| compound | symmetry | system | functional | remark | result |
|---|---|---|---|---|---|
| Y2Ta2Rh3 | R-3m | - | BEEF-vdW | - | average DOS within approximately ±0.2 eV of the Fermi level 0.860 states/eV per atom |
| B2 CoGa | Pm-3m | +0.75% biaxial strain in the (111) plane | OFR2 | - | average DOS within approximately ±0.2 eV of the Fermi level 0.685 states/eV per atom; avg. Fermi velocity vF 2.567 10⁵ m/s; energy difference ΔE with respect to the unstrained lattice 0.983 meV atom⁻¹; average in-plane stress (tensile positive) 2.942 GPa |
| orthorhombic TiNbSi4 | No. 22 | -1.2% uniaxial deformation along [010] | DFT (LDA) | - | average DOS within approximately ±0.2 eV of the Fermi level 0.258 states/eV per atom |
| tetragonal Nb3Si2 | No. 127 | - | N12 | - | average DOS within approximately ±0.2 eV of the Fermi level 0.701 states/eV per atom |
| trigonal Sc3TiSn2N2 | No. 156 | - | DFT-r2SCAN | - | average DOS within approximately ±0.2 eV of the Fermi level 0.384 states/eV per atom; shear modulus (VRH average) 83.33 GPa; Hill-averaged Young's modulus 204.5 GPa; elastic modulus C11 237.3 GPa; elastic modulus C12 76.47 GPa; elastic modulus C13 61.39 GPa |
| monoclinic Pt8AgAu | No. 10 | - | DFT-HSE06 | - | average DOS within approximately ±0.2 eV of the Fermi level 0.899 states/eV per atom |
| Co7Ga3 | C2/m | - | DFT-PBEsol | - | average DOS within approximately ±0.2 eV of the Fermi level 0.995 states/eV per atom; spin polarization near EF -46.96 %; shear modulus (VRH average) 66.23 GPa; Hill-averaged Young's modulus 179.4 GPa; largest on-site spin moment 1.673 μ_B; Poisson's ratio (Hill) 0.355 |
| tetragonal EuPtGe3 | No. 107 | sheared by +2.25% between the [100] and [001] axes | DFT-r2SCAN | - | average DOS within approximately ±0.2 eV of the Fermi level 0.565 states/eV per atom; spin polarization near EF 46.09 %; largest on-site spin moment 6.469 μ_B |
| tetragonal Pd3NiCu2 | No. 123 | - | DFT-PBEsol | - | average DOS within approximately ±0.2 eV of the Fermi level 0.867 states/eV per atom; spin polarization near EF -55.78 %; shear modulus (VRH average) 42.79 GPa; Hill-averaged Young's modulus 119.4 GPa; elastic modulus C11 206.6 GPa; elastic modulus C12 178.2 GPa |
| tetragonal Cu5Zn2Ga | No. 139 | +1.2% uniaxial deformation along [110] | v2-sregTM | - | average DOS within approximately ±0.2 eV of the Fermi level 0.277 states/eV per atom |
| ZnSnSeTe | Amm2 | - | DFT (LDA) | - | average DOS within approximately ±0.2 eV of the Fermi level 0.421 states/eV per atom; avg. Fermi velocity vF 6.440 10⁵ m/s |
| monoclinic ZrSnSSe3 | No. 8 | +1.6% equibiaxial strain in (100) | v2-sregTM | - | average DOS within approximately ±0.2 eV of the Fermi level 0.173 states/eV per atom |
| tetragonal V6Ga2C | No. 139 | - | DFT (LDA) | doubtful: the cell's symmetry or starting geometry may have kept it from a lower structure | average DOS within approximately ±0.2 eV of the Fermi level 0.866 states/eV per atom |
| SrCd5Bi4 | P-3m1 | -0.5% uniaxial strain along [11-20] | DFT-r2SCAN | - | average DOS within approximately ±0.2 eV of the Fermi level 0.230 states/eV per atom; energy difference ΔE with respect to the unstrained lattice 0.093 meV atom⁻¹; uniaxial stress (tension positive) -0.151 GPa |
| monoclinic ordered Sb2S0.5Se2.5 | No. 12 | -2.4% equibiaxial strain in (001) | TPSS | - | average DOS within approximately ±0.2 eV of the Fermi level 0.176 states/eV per atom |
| Cd4SnTe5 | I4/mmm | - | DFT-r2SCAN | - | average DOS within approximately ±0.2 eV of the Fermi level 0.231 states/eV per atom |
| hexagonal Sr4PdCuZn2 | No. 187 | - | HSE06+D3(BJ) | - | average DOS within approximately ±0.2 eV of the Fermi level 0.657 states/eV per atom |
| monoclinic CoTi2S4 | No. 12 | external pressure of 6 GPa | WC | - | average DOS within approximately ±0.2 eV of the Fermi level 0.570 states/eV per atom |
| orthorhombic ordered Mo0.25W0.75 | No. 63 | - | DFT (LDA) | - | average DOS within approximately ±0.2 eV of the Fermi level 0.534 states/eV per atom |
| orthorhombic Cd4SnSe2Te3 | No. 44 | in the Pb4SnSe2Te3 lattice | DFT-PBEsol | - | average DOS within approximately ±0.2 eV of the Fermi level 0.186 states/eV per atom |
| tetragonal Ba2In7Sn | No. 115 | -1.5% uniaxial deformation along [110] | BLYP | doubtful | average DOS within approximately ±0.2 eV of the Fermi level 0.288 states/eV per atom |
| hexagonal Ag3Ge | No. 194 | - | DFT-r2SCAN | - | average DOS within approximately ±0.2 eV of the Fermi level 0.256 states/eV per atom |
| tetragonal Y2AsBi | No. 123 | in the Y2AsSb lattice | sX-LDA | - | average DOS within approximately ±0.2 eV of the Fermi level 0.089 states/eV per atom |
| TiTa2Ge2 | P4/mbm | - | WC | - | average DOS within approximately ±0.2 eV of the Fermi level 0.343 states/eV per atom |